Formula  Space group  Theory  Result
orthorhombic Ni2Al intermetallic  No. 62  DFT (r2SCAN)  Ni–Al nearest-neighbor distance 2.40 Å
monoclinic mercury chromium plutonium oxide HgCrPuO6  No. 14  DFT (r2SCAN)  Cr–O nearest-neighbor distance 1.60 Å; Pu–O nearest-neighbor distance 1.84 Å; Hg–O nearest-neighbor distance 2.01 Å
Ni12Sn3As  P4/mmm  DFT (r2SCAN)  Ni–As nearest-neighbor distance 2.49 Å; shortest Ni–Ni bond length 2.49 Å; Ni–Sn nearest-neighbor distance 2.59 Å
orthorhombic Li2Ba2Cd intermetallic  No. 71  DFT (r2SCAN)  shortest Li–Li bond length 2.82 Å; Li–Cd nearest-neighbor distance 3.03 Å; Li–Ba nearest-neighbor distance 3.66 Å